Calculated properties

1. Cu2SnTe3 (Cm, No. 8), substitutional Se impurity at the Sn site, 1-in-5 replacement: HSE (remark: doubtful: it includes the strain energy of another functional's geometry) substitution energy 2.12 eV
2. Co3PdNi2 (11-20) surface (P3m1, No. 156), 5.1 Å thick: r²SCAN surface formation energy 2.12 J/m^2
3. Ba2PtCuZn6 (10-10) surface (R-3m, No. 166), 7.6 Å thick: GGA-PBEsol workfunction 3.08 eV
4. PtPd2Au (R-3m): MS-PBEl mean density of states in a window of roughly ±0.2 eV centred on EF 1.435 states/eV per atom, average Fermi velocity 3.154 10⁵ m/s
5. TaAu2Cu (P4/mmm), (110) surface, 4.1 Å film: HSE mean density of states in a window of roughly ±0.2 eV centred on EF 0.575 states/eV per atom
6. Sc6WSb2 (P-62m), (10-10) surface, 6.5 Å film: GGA-PBEsol surface formation energy 1.11 J/m^2
7. Hf3Ti3GeSi2 (P-62m), (10-10) surface, 18.1 Å film: GGA-PBEsol calculated VBM–CBM gap 0.00 eV
8. Sc5O2 (P-1), neutral Sc vacancy (site 3 of 3), 28-atom cell: r²SCAN mean density of states in a window of roughly ±0.4 eV centred on EF 0.945 states/eV per atom
9. B2 RuAl (Pm-3m), Bi substituting for Ru, 1 in 16: MS1 mean density of states in a window of roughly ±0.4 eV centred on EF 0.565 states/eV per atom
10. In5NAs4 (I-4), neutral H interstitial, 30-atom cell, from the pure elements: HSE (remark: doubtful: it includes the strain energy of another functional's geometry) defect formation enthalpy ΔHf 0.66 eV
11. CrPd4, thin film exposing the (001) face, ca. 8 Å thick: GGA-PBEsol (remark: not the ground state) a-axis lattice constant 6.087 Å, mean NN distance 2.651 Å, vertical distance between the top and bottom atoms 5.747 Å
12. SnGeO4 (Pmmm, No. 47): HSE calculated lowest direct bandgap 2.803 eV
13. Sc7BCl12 (R-3, No. 148), substitutional Hf impurity at the Sc site (next to 6 Cl), 1-in-14 replacement: r2SCAN+D3(BJ)-ATM mean density of states in a window of roughly ±0.4 eV centred on EF 0.352 states/eV per atom
14. Ga5Al2P4Sb3 (Cm, No. 8): r²SCAN a-axis lattice constant 7.050 Å, lattice parameter b 4.071 Å, unit-cell edge length c 23.50 Å
15. Hf8Ru2CoRh (I4/mmm, No. 139): MACE-MPA-0 (machine-learned potential) compression modulus 152 GPa
16. Sc7CBr12 (R3, No. 146): rev-vdW-DF2 mean density of states in a window of roughly ±0.4 eV centred on EF 0.411 states/eV per atom
17. Sr2Ca (110) surface (I4/mmm, No. 139), 8.7 Å thick: HSE12 calculated VBM–CBM gap 0.00 eV
18. TaWSi (P-62m, No. 189): r²SCAN a-axis lattice constant 6.922 Å, unit-cell edge length c 3.318 Å, density 14.21 g cm⁻³, mean NN distance 2.560 Å, average distance from Si to its 6 nearest neighbors 2.578 Å
19. Sn4S5 (I4/m): r²SCAN a-axis lattice constant 8.884 Å, unit-cell edge length c 5.587 Å, density 4.784 g cm⁻³, mean NN distance 2.686 Å, average distance from S to its 4 nearest neighbors 2.773 Å
20. Ni3Au (I4/mmm, No. 139), substitutional Li impurity at the Ni site (site 1 of 2), 6.67% Li doping: r²SCAN mean density of states in a window of roughly ±0.4 eV centred on EF 1.074 states/eV per atom, spin polarisation in the vicinity of the Fermi level -70.12 %, largest single-site spin moment (m_max) 0.654 μ_B
21. trithorium tetranitride (Th3N4) (R-3m, No. 166), neutral N interstitial, 28 atoms per supercell: r²SCAN total magnetization of the cell 1 μ_B, largest single-site spin moment (m_max) 0.151 μ_B
22. Tl2Cu2ZrS4 (C2/m), (010) surface, 5.6 Å film: HSE mean NN distance 2.444 Å, slab thickness d between the centres of the outermost atoms 7.045 Å, shortest interatomic contact 2.226 Å
23. Cd4ZnSTe4 (R3m), (11-20) surface, 6.6 Å film: r²SCAN conduction band minimum below the vacuum level 3.67 eV
24. Ta4W (100) surface (I4/m, No. 87), 10.9 Å thick: r²SCAN surface formation energy 3.12 J/m^2
25. Sc2SnGeSb2Te8 (Pm): r2SCAN+rVV10 formation energy per atom -0.59 eV per atom
26. α-dilithium oxide, substitutional Ir impurity at the Li site, 1-in-32 replacement: r²SCAN total magnetization of the cell 2 μ_B
27. Sn3Si4Ge7 (Imm2, No. 44): r²SCAN a-axis lattice constant 4.084 Å, lattice parameter b 4.084 Å, unit-cell edge length c 40.75 Å
28. Cd4HgTe5 (100) surface (I-4m2, No. 119), 6.9 Å thick: rev-vdW-DF2 E_vac − E_VBM 5.22 eV
29. Co2Pt3 (I4/mmm, No. 139): MEAM (force field) lowest zone-centre optic mode frequency (negative when imaginary) 81.36 1/cm
30. PtZnIn, thin film exposing the (110) face, ~11 Å thick, outermost In replaced by Ga: r²SCAN (remark: doubtful) mean density of states in a window of roughly ±0.2 eV centred on EF 0.441 states/eV per atom
31. Ti4BiN2S (11-20) surface (P-6m2, No. 187), 8.0 Å thick: WC mean density of states in a window of roughly ±0.2 eV centred on EF 0.668 states/eV per atom
32. Ga2Al3As3Sb2 (100) surface (Imm2, No. 44), 6.2 Å thick: HSE calculated lowest direct bandgap 0.970 eV